Calculated properties

At the GGA-PBEsol level, (Mg, Sb) co-doped rutile TiO2 with 1 Mg and 2 Sb on Ti sites in 16 formula units (energetically most favorable arrangement found, stress-free (P1), referred to the ideal rutile cell with a ≤ b) (remark: not checked against measurements; the rutile cell can't hold a distortion that may lower it; functionals disagree on whether it's polar; the cell is polar, so this may be a frozen ferroelectric's response; undoped rutile TiO2 comes out much too soft; includes local shifts around the defects) shows an ionic polarization from formal charges of 8.8 μC/cm².
At the DFT-LDA level, perovskite BaTiO3 with 1 La for Ba and 1 Ga for Ti in 8 formula units (one quasi-random cell, stress-free, space group R3m, pseudocubic axes a ≤ b ≤ c) (remark: not checked against measurements; the cell is polar, so this may be a frozen ferroelectric's response; includes local shifts around the defects) shows an ionic polarization from formal charges of 11.0 μC/cm².
At the GGA-PBEsol level, perovskite BaTiO3 with 2 Ba replaced by Ca and 2 Ti by Zr in a supercell of 8 formula units (SG Cm, 1 SQS, stress = 0, pseudocubic a ≤ b ≤ c) (remark: not checked against measurements; the cell is polar, so this may be a frozen ferroelectric's response; its symmetry isn't settled; includes local shifts around the defects) shows an ionic polarization from formal charges of 33.1 μC/cm².
At the r2SCAN+rVV10 level, rutile-type TiO2 with 2 substitutional Sc on the Ti sublattice and 1 vacancy on the O sublattice per 8-formula-unit cell (lowest-energy config. found, fully strained (101) epi film on MoO2, SG P1, ideal rutile a, b, c axes) (remark: not checked against measurements; the film keeps a shear from its dopants' order; undoped rutile TiO2 comes out much too soft; includes local shifts around the defects) shows an ionic polarization from formal charges of 8.3 μC/cm².
According to r2SCAN+rVV10, perovskite SrZrO3 with 1 Zr replaced by Zn and 2 Sr by La in a supercell of 8 formula units (lowest-energy config. found, stress = 0, SG P1, pseudocubic a ≤ b ≤ c) (remark: not checked against measurements; the cell is polar, so this may be a frozen ferroelectric's response; includes local shifts around the defects) has an ionic polarization from formal charges of 4.3 μC/cm².
At the DFT-LDA level, anatase TiO2 with 4 V for Ti and 1 Ti vacancy in 16 formula units (lowest arrangement found, stress-free, space group C2, the ideal anatase cell's axes a ≤ b) (remark: not checked against measurements; the cell is polar, so this may be a frozen ferroelectric's response; includes local shifts around the defects) shows an ionic polarization from formal charges of 9.2 μC/cm².